Computed values

crystal; space group; functional; calculated minimum direct band gap [eV]
In₅Ga₂Sb₃As₄; R3m, #160; r²SCAN0; 0.300